Simulation summary

- Nb₂MoB₂ (space group P4/mbm): PBEsol formation energy -0.71 eV per atom
- Pd₅BiSe (space group P4/mmm), (001) surface plane, slab: large: r²SCAN ΔE_O* (r2SCAN) 2.224 eV
- PaMoO₅ (space group C2/c): r²SCAN formation energy -2.93 eV per atom
- Ba₈LaZr₇O₂₄ (space group Pm3̄m): r2SCAN0 maximum magnetic moment on an individual atom 0.16 μ_B, magnetisation μ0M 0.02 T
- Lu₂Ir₃Si (space group R3̄m): r²SCAN magnetic moment 0.00 Bohr magnetons per atom
- PrNi₄B (space group P6/mmm): r²SCAN rigidity modulus 76 GPa, E 196 GPa
- Na₂Mg(SO₃)₂·2H₂O (space group P1̄): r2SCAN+rVV10 ρ_calc 2.36 g cm⁻³, decomposition energy ΔEd (compound minus competing phases) 54 meV per atom, cohesive energy of the solid 4.14 eV per atom
- Tl₂SnAs₂Se₆ (space group P3̄): vdW-DF3-opt2 ρ_calc 6.09 g cm⁻³, decomposition energy ΔEd (compound minus competing phases) 9 meV per atom
- Sr₂Ni₉Ga (space group Cmmm), double counting: fixed, kelvin: 600: r2SCAN+DMFT at 600 K with a fixed double counting, paramagnetic energy gap from paramagnetic DMFT 0.0 eV
- SrZrGe₂O₇ (space group C2): r2SCAN+rVV10 magnetic moment 0.00 Bohr magnetons per atom
- Mg₂Ag₅Al (space group Pbam), neutral magnesium-site vacancy (VMg), Mg-rich conditions: r²SCAN formation energy 1.26 eV
- orthorhombic Sc₂Mo₃O₁₂, lithium at an interstitial site (Liᵢ): r2SCAN, against HSE06's band edges donor ionization energy 1.15 eV, deepest defect level measured from the nearest band edge 1.15 eV